First-principles data

When KMnBiCl6 in P312 is calculated with TASK, the largest local spin magnetic moment μ_spin is 4.619 μB.

When ZrSiS4 in I4_1/amd is calculated with HSE06 hybrid DFT, the lattice parameter a is 8.303 Å, the c-axis length is 7.325 Å, the crystallographic density Dx is 3.256 g/cm3, the nearest-neighbor distance averaged over all atoms is 2.200 Å, the shortest S nearest-neighbour distance is 2.110 Å and the longest S–neighbour distance in the first coordination sphere is 2.110 Å.

We ran DFT (PBEsol) on RbAuF6 in R-3 ((0001)-plane biaxial strain: +0.5%) and found that its mean atomic volume is 16.2 A^3/atom.

When C5H5ClIP in P2_1/m is calculated with DD-r²SCANH, the calculated minimum direct band gap is 5.112 eV.

When Pb2Zn4SSe5 in Cm is calculated with r2SCAN meta-GGA, the hole conductivity effective mass (directional harmonic mean) is 0.446 m₀.

When LaAlSe3 in R-3c is calculated with PBEsol+D3, the mean atomic volume is 23.4 A^3/atom.

We ran HSEsol on Nb3Ni2 in P63/mmc (+3.38% shear strain between [11-20] and [0001]) and found that its calculated band-gap energy is 0.00 eV.

When NbMoTe4 in P-3m1 ((0001)-plane biaxial strain: +2%) is calculated with HSE06 hybrid DFT, the average DOS within approximately ±0.4 eV of the Fermi level is 0.343 states/eV per atom.